DFT results

Q: What does r2SCAN+rVV10 give for Ca single atom + V_S(top) in free-standing 1T-PtS2 monolayer (adsorbed state for incidence from below) (remark: this method missed its lab check)?
A: The height above the mid-plane of the sheet is -2.72 Å.

Q: What does r2SCAN+rVV10 give for single Pb atom on freestanding InSe monolayer with one Se vacancy in the top Se layer (binding site reached from above the sheet) (remark: this method missed its lab check)?
A: The height above the mid-plane of the sheet is 3.65 Å.

Task: estimate the r2SCAN+rVV10 result for one In atom on free-standing monolayer 1H-MoS2 with one S vacancy in the top face, under 6% biaxial tensile strain (activated state for permeation through the membrane).
Answer: height above the mid-plane of the sheet -1.91 Å, Bader charge of In 0.78 e, Hirshfeld magnetic moment of In 0.06 μ_B, net spin moment 1 μ_B, minimum In–S distance 2.42 Å and minimum In–Mo distance 2.78 Å

Task: estimate the r2SCAN+rVV10 result for single Mg atom on freestanding monolayer 1H-MoTe2 with an O_Te substitutional defect in the upper face (activated state for permeation through the membrane).
Answer: height above the mid-plane of the sheet -2.53 Å, Bader charge of Mg 1.56 e, Hirshfeld magnetic moment of Mg 0.01 μ_B, net spin moment 0.0 μ_B, minimum Mg–Te distance 2.50 Å and minimum Mg–Mo distance 3.13 Å

Task: estimate the r2SCAN+rVV10 result for single Mg atom on freestanding monolayer 1H-MoSe2 with an O_Se substitutional defect in the upper face (adsorbed state for incidence from below) (remark: this method missed its lab check).
Answer: height above the mid-plane of the sheet -3.81 Å

Task: estimate the r2SCAN+rVV10 result for Y single atom + V_Te(top) in free-standing 1H-MoTe2 monolayer (activated state for permeation through the membrane) (remark: the highest hop lies on one face, not in the crossing).
Answer: height above the mid-plane of the sheet -3.78 Å, Bader charge of Y 1.59 e, Hirshfeld magnetic moment of Y 0.02 μ_B, net spin moment 1 μ_B, minimum Y–Te distance 2.69 Å and structural deformation energy of the sheet 3.84 eV

Task: estimate the r2SCAN+rVV10 result for one O atom on free-standing monolayer h-BN with a Stone–Wales defect (arriving from underneath, at its landing site on the relaxed, face-asymmetric defect) (remark: the atom heals the defect).
Answer: height above the sheet's mid-plane -1.30 Å, Bader charge on O -1.60 e, magnetic moment in the PAW sphere of O 0.00 μ_B, shortest distance between the guest O and the B atoms of the sheet 1.37 Å, maximum displacement d_max of any atom in the sheet 0.69 Å and total magnetic moment 0.00 μ_B

Q: What does r2SCAN+rVV10 give for single Cs atom on freestanding monolayer 1H-WSe2 with an O_Se substitutional defect in the upper face (adsorbed state for incidence from below) (remark: this method missed its lab check)?
A: The height above the mid-plane of the sheet is -4.60 Å.

Task: estimate the r2SCAN+rVV10 result for one Zr atom on free-standing monolayer h-BN with a 21.8° tilt boundary of pentagons and heptagons, with N-N bonds (where it lands from below) (remark: this method missed its lab check).
Answer: height above the mid-plane of the sheet -2.22 Å

Task: estimate the r2SCAN+rVV10 result for a free-standing 1H-WSe2 monolayer with one top-face Se monovacancy and a single Cl atom on the sheet (as landed from underneath).
Answer: height above the sheet's mid-plane -4.17 Å, Bader charge on Cl -0.44 e, magnetic moment in the PAW sphere of Cl 0.33 μ_B, shortest distance between the guest Cl and the Se atoms of the sheet 2.59 Å, maximum displacement d_max of any atom in the sheet 0.08 Å and total magnetic moment 1 μ_B